First-principles data

According to r2SCAN, the C interstitial (C_{i}) in Ti2N (dititanium nitride) in P4_2/mnm (competing low-energy geometry, C_N plus the kicked-out N in an off-lattice position, C coordination: 6 Ti + 1 N, d(C–nearest ideal N site) = 0.13 Å) has a nearest C–Ti separation of 2.05 Å and a nearest C–N separation of 2.59 Å.